Formula, Space group, System, Method, Remark, Formation enthalpy [eV]
Mn3Al4, "I4/mmm, No. 139", "V_Al (q = 0) (next to 8 Al and 6 Mn), supercell of 35 atoms, under aluminum-rich conditions", SOGGA, doubtful: it includes the strain energy of another functional's geometry, 2.1